Computed values

Within r2SCAN meta-GGA, fluorite-type PtAl2 (space group Fm-3m) (-1% uniaxial strain along [111]) is found to have a DOS within ~0.2 eV of E_F of 0.375 states/eV per atom, an average band velocity magnitude at E_F of 10.40 10⁵ m/s, an elastic strain energy of 0.792 meV atom⁻¹ and a longitudinal stress in uniaxial tension (+) or compression (−) of -1.434 GPa.

V₂TaP₃ (space group Immm) (P = 3 GPa) was studied in DFT (PBEsol), where its DOS within ~0.2 eV of E_F equals 0.801 states/eV per atom.

FeHfBa₂O₆ (space group Fm3̄m) was studied in PBEsol+SOC, where its DOS within ~0.2 eV of E_F equals 0.400 states/eV per atom, its maximum local spin moment equals 1.648 Bohr magnetons and its largest orbital moment magnitude on any atom equals 0.053 Bohr magnetons.

RuZr₂Ge₂ (space group P4/mbm) (uniaxial [110] strain of -1%) was studied in HSE06 hybrid DFT, where its DOS within ~0.2 eV of E_F equals 0.230 states/eV per atom, its elastic strain energy equals 1.593 meV atom⁻¹ and its longitudinal stress in uniaxial tension (+) or compression (−) equals -2.937 GPa.

Co₃W (space group P6̄m2) was studied in rVV10, where its DOS within ~0.2 eV of E_F equals 1.158 states/eV per atom, its average band velocity magnitude at E_F equals 2.701 10⁵ m/s, its DOS spin polarization near E_F equals -30.73 % and its maximum local spin moment equals 1.717 Bohr magnetons.

Within DFT (PBEsol), CuLi₇ (space group Pmmm) is found to have a DOS within ~0.2 eV of E_F of 0.420 states/eV per atom and a total-energy difference E − E_Cmmm of 6.97 meV atom⁻¹.

Pd₂MgCaSi₂ (space group P3̄m1) was studied in optB88-vdW, where its DOS within ~0.2 eV of E_F equals 0.414 states/eV per atom.

Mn₂WNb (space group Fm3̄m) was studied in optB86b-vdW, where its DOS within ~0.2 eV of E_F equals 1.040 states/eV per atom and its average band velocity magnitude at E_F equals 2.695 10⁵ m/s.

Within r2SCAN meta-GGA, AlRh₄Ti₅ (space group P4/mmm) (lattice parameters set to Ti₅Mo₄Al values) is found to have a DOS within ~0.2 eV of E_F of 1.301 states/eV per atom.

PdNiSi2 (space group P21/m) (at 6 GPa) was studied in r2SCAN meta-GGA, where its DOS within ~0.2 eV of E_F equals 0.290 states/eV per atom.

Within AM05, PaAsSe (space group P4/nmm) is found to have a DOS within ~0.2 eV of E_F of 1.579 states/eV per atom and a maximum local spin moment of 0.015 Bohr magnetons.

AlMnCu₂O₄ (space group P3̄m1) was studied in r2SCAN meta-GGA, where its DOS within ~0.2 eV of E_F equals 0.261 states/eV per atom, its DOS spin polarization near E_F equals 100 % and its maximum local spin moment equals 3.801 Bohr magnetons.

L12 Cu₃Pt (+1% (110) biaxial strain) was studied in DFT (PBEsol), where its DOS within ~0.2 eV of E_F equals 0.486 states/eV per atom, its elastic strain energy equals 2.229 meV atom⁻¹ and its ⟨σ_∥⟩ (tension positive) equals 2.970 GPa.

Si₂Ge₃C (space group P3m1) was studied in r2SCAN meta-GGA, where its DOS within ~0.2 eV of E_F equals 0.099 states/eV per atom.

Sc3CoIn (space group P63/mmc) (-0.8% uniaxial strain along [1-100]) was studied in r2SCAN meta-GGA, where its DOS within ~0.2 eV of E_F equals 0.874 states/eV per atom, its elastic strain energy equals 0.368 meV atom⁻¹ and its longitudinal stress in uniaxial tension (+) or compression (−) equals -0.653 GPa.

GaB₂ (space group P6/mmm) was studied in r2SCAN meta-GGA, where its DOS within ~0.2 eV of E_F equals 0.148 states/eV per atom.

Within r2SCAN+SOC, Sn₃Zn₅La₂ (space group P4̄m2) (lattice parameters set to La₂Zn₅Ga₃ values) is found to have a DOS within ~0.2 eV of E_F of 0.278 states/eV per atom.

MoW₅ (space group P4/mmm) was studied in HSE06 hybrid DFT, where its DOS within ~0.2 eV of E_F equals 0.360 states/eV per atom.

In₂AlGa₃Li₂ (space group Immm) (lattice parameters set to Zn₂Ga₃AlIn₂ values) was studied in DFT (PBEsol), where its DOS within ~0.2 eV of E_F equals 0.377 states/eV per atom.

Within HSE06 hybrid DFT, SrMg2Hg6 (space group Immm) (on the lattice of SrMg2Zn6) is found to have a DOS within ~0.2 eV of E_F of 0.323 states/eV per atom.

MnLiN (space group Pmn2₁) (lattice parameters set to LiFeN values) was studied in DFT (PBEsol), where its DOS within ~0.2 eV of E_F equals 0.351 states/eV per atom, its DOS spin polarization near E_F equals -33.12 % and its maximum local spin moment equals 0.907 Bohr magnetons.

Within r2SCAN meta-GGA, NbTiGe₂Si₂ (space group C2) is found to have a DOS within ~0.2 eV of E_F of 0.276 states/eV per atom.

Within MS-B86bl, TiScCaBaO₆ (space group F4̄3m) (lattice parameters set to BaSrScTiO₆ values) is found to have a DOS within ~0.2 eV of E_F of 0.572 states/eV per atom.

Within r2SCAN meta-GGA, Sc₄SeS₂ (space group R3̄m) is found to have a DOS within ~0.2 eV of E_F of 0.551 states/eV per atom.